Simulation summary

At the r²SCAN+rVV10 level, the reaction O-H* + SiHCl3 → O-SiHCl2* + HCl (first ligand exchange) on silanol-terminated SiO₂(101) in the α-cristobalite structure, α_OH = 4.9 OH/nm² (single silanols only) (surface cell area 1.63 nm²) shows an interatomic distance of the newly created Si-O bond in the reaction product of 1.60 angstrom.